Computed values

| Formula | Case | Theory | Remark | Result |
|---|---|---|---|---|
| bare (110)-oriented GaAs substrate | etch step SOCl2(g) → Cl (on 1 Ga) + SOCl (on 1 As) (SOCl2 breaking its S-Cl bond), 1.35 nm² slab model | r²SCAN+rVV10 | charges from the smooth valence density | Bader charge of the reacting Ga atom at the transition state 0.66 e; Bader charge of the reacting As atom at the transition state -0.60 e; Bader charge of the reacting S atom at the transition state 1.55 e; Bader charge of the reacting Cl atom at the transition state -0.37 e |
| otherwise clean GaN(10-10) | reaction C2H5* + H* → C2H6(g) (recombinative desorption) at two top atoms that face each other across a trough (Ga-C2H5 and N-H), 1.32 nm² cell | r²SCAN+rVV10 | - | Bader charge of the reacting Ga atom at the transition state 1.63 e; Bader charge of the reacting N atom at the transition state -1.57 e; Bader charge of the reacting H atom at the transition state 0.38 e; Bader charge of the reacting C atom at the transition state -0.44 e |
| fluorinated β-Ga2O3(010), with 11.6 F per nm² | ligand transfer F* + SiCl(CH3)3 → Cl* + SiF(CH3)3, which hands Cl to a top Ga atom (originally bonded to 3 F and 2 O), 1.37 nm² cell | r²SCAN+rVV10 | the surface is metastable, as it has a lower form | Bader charge of the reacting Ga atom at the transition state 1.98 e; Bader charge of the reacting F atom at the transition state -0.81 e; Bader charge of the reacting Si atom at the transition state 2.90 e; Bader charge of the reacting Cl atom at the transition state -0.55 e |
| fivefold site of GaF$_3$(01$\bar{1}$2) | ligand transfer F* + AlH(CH3)2 → H* + AlF(CH3)2, which hands H to a top Ga atom (originally bonded to 5 F), A = 2.01 nm² per surface cell | r²SCAN+rVV10 | the saddle covers only a later part of the step; the saddle may be that of another motion | Bader charge of the reacting Ga atom at the transition state 1.89 e; Bader charge of the reacting F atom at the transition state -0.78 e; Bader charge of the reacting Al atom at the transition state 2.47 e; Bader charge of the reacting H atom at the transition state -0.32 e |